## Co(0001) (clean surface), Si atom (bonded to 3 Co of the surface) of reacted SiI4 (split into Si (on Co) and 4 × I (on Co)), adsorption density 1.19 nm⁻²
r2SCAN+rVV10 results
remark: other products may be lower
shortest bond length Si-Co (to the surface): 2.25 Å
longest bond length Si-Co (to the surface): 2.34 Å
height above the adsorbate-free surface's top heavy atom: 1.9 Å